{"formula": "antimony (Sb)", "case": "film with its surfaces parallel to the (11-20) planes, ~11 Å thick, outermost Sb replaced by Bi", "xc": "PBE", "average nearest-neighbor distance [Å]": 2.920, "separation of the outermost nuclei along the surface normal [Å]": 8.598, "shortest interatomic distance between a substituted site and the remainder of the film [Å]": 3.058}
{"formula": "Ga2TeSe", "sg": "P-3m1", "case": "sheet, 1 layer", "xc": "PBE+D3(BJ)", "average nearest-neighbor distance [Å]": 2.519, "separation of the outermost nuclei along the surface normal [Å]": 4.919, "cell length a [Å]": 3.933}
{"formula": "WTa(0 1 0) slab", "sg": "Cmmm", "case": "film 6.9 angstroms in thickness", "xc": "PBE", "average nearest-neighbor distance [Å]": 2.758, "slab thickness between the outermost nuclei [Å]": 4.672, "shortest interatomic distance d_min [Å]": 2.722}
{"formula": "Sn3GeC4", "case": "isolated sheet", "xc": "PBEsol", "average nearest-neighbor distance [Å]": 1.958, "separation of the outermost nuclei along the surface normal [Å]": 0.000, "cell length a [Å]": 6.955, "mean Ge–neighbor distance (3 nearest neighbors) [Å]": 1.902, "mean Sn–neighbor distance (3 nearest neighbors) [Å]": 2.045}
{"formula": "HfZrN2", "sg": "P4/mmm", "case": "(110) surface, 9.1 Å film", "xc": "PBE", "average nearest-neighbor distance [Å]": 2.219, "slab thickness between the outermost nuclei [Å]": 7.013, "shortest interatomic distance d_min [Å]": 2.139}
{"formula": "NbTaC2(11-20) slab", "sg": "P-6m2", "case": "film 6.0 angstroms in thickness", "xc": "PBEsol", "average nearest-neighbor distance [Å]": 2.100, "slab thickness between the outermost nuclei [Å]": 4.412, "shortest interatomic distance d_min [Å]": 2.027}
{"formula": "Hf5C2N3(1 0 0) slab", "sg": "R-3m", "case": "film 11.2 angstroms in thickness", "xc": "PBE", "average nearest-neighbor distance [Å]": 2.183, "slab thickness between the outermost nuclei [Å]": 10.18, "shortest interatomic distance d_min [Å]": 2.005}
{"formula": "NbTiO4(1 0 0) slab", "sg": "P-421m", "case": "film 4.7 angstroms in thickness", "xc": "LDA", "average nearest-neighbor distance [Å]": 1.846, "slab thickness between the outermost nuclei [Å]": 4.478, "shortest interatomic distance d_min [Å]": 1.843}
{"formula": "AgCeSb2(1 0 0) slab", "sg": "P4/nmm", "case": "film 4.4 angstroms in thickness", "xc": "PBEsol", "average nearest-neighbor distance [Å]": 2.864, "slab thickness between the outermost nuclei [Å]": 3.617, "shortest interatomic distance d_min [Å]": 2.726}
{"formula": "NbTiSi2(0 1 0) slab", "sg": "Immm", "case": "film 6.7 angstroms in thickness", "xc": "PBEsol", "average nearest-neighbor distance [Å]": 2.569, "slab thickness between the outermost nuclei [Å]": 4.340, "shortest interatomic distance d_min [Å]": 2.534}
{"formula": "FeMnTe2(11-20) slab", "sg": "P-3m1", "case": "film 6.2 angstroms in thickness", "xc": "PBE", "average nearest-neighbor distance [Å]": 2.578, "slab thickness between the outermost nuclei [Å]": 4.371, "shortest interatomic distance d_min [Å]": 2.488}
{"formula": "Co2RhRu(1 1 0) slab", "sg": "P4/mmm", "case": "film 7.4 angstroms in thickness", "xc": "PBE", "average nearest-neighbor distance [Å]": 2.501, "slab thickness between the outermost nuclei [Å]": 5.620, "shortest interatomic distance d_min [Å]": 2.486}